Simulation summary

Calculations on Na on B's site in BN [F-43m] (charge +1, 3 unpaired electrons, no free-carrier scattering) with HSE06 (partly with r²SCAN force constants) + T-matrix and Boltzmann transport (remark: the same calculation in r2SCAN missed its lab check on dopants that give free carriers; the defect's scattering is probably a little low; leaves out scattering by the defect's spin or reorientation; from a small supercell, whose images affect the defect strongly) yield a lattice thermal conductivity (LTC) with 1 × 10^17 defects/cm^3 at T = 300 K of 900 W m-1 K-1, a lattice thermal conductivity (LTC) with 1 × 10^18 defects/cm^3 at T = 300 K of 866 W m-1 K-1, a lattice heat conductivity for 1 × 10¹⁹ defects per cubic centimeter at 300 K of 716 W m-1 K-1, a κ_latt(300 K) at a defect concentration of 1×10²⁰ cm⁻³ of 358 W m-1 K-1 and a lattice thermal conductivity at 300 K for a defect concentration of 1 × 10²¹ cm⁻³ of 100 W m-1 K-1.
Calculations on an anatase TiO2/HfO2 (001) superlattice (2 + 2 cation planes per period, cell relaxed to zero stress, P21/m) with r²SCAN+rVV10 (remark: not checked against measurements) yield an ECoN(Ti) of 5.7, a maximum displacement d_max of Ti from its ideal site of 0.17 Å and a maximum displacement d_max of O from its ideal site of 0.25 Å.
Calculations on W migration by the interstitial mechanism in Ti5Si3 [P63/mcm] with r²SCAN yield a μ(W) at the transition state of 0.0 μ_B, a saddle-point relaxation volume of 17.4 Å^3, a minimum W-Ti distance at the transition state of 2.26 Å and a minimum W-Si distance at the transition state of 2.84 Å.
With r²SCAN, we obtain for cubic intermetallic NiAl [Pm-3m] (tensile loading in the [100] direction, uniaxial stress state) an energy relative to the unstrained structure at 1% tensile strain of 0.4 meV/atom, an energy relative to the unstrained structure at 2.5% tensile strain of 2.3 meV/atom, an energy relative to the unstrained structure at 5% tensile strain of 8.3 meV/atom, an energy relative to the unstrained structure at 7.5% tensile strain of 17.4 meV/atom, an energy relative to the unstrained structure at 10% tensile strain of 28.7 meV/atom and an energy relative to the unstrained structure at 12.5% tensile strain of 41.5 meV/atom.